Computed values

Calculations on Hf2MnRu (#225) with DFT (r2SCAN) yield a calculated density of 13.08 g cm⁻³, an average nearest-neighbor distance of 2.766 Å, a length of lattice vector a of 6.387 Å and an average distance from the Hf site to its 8 nearest neighbors of 2.766 Å.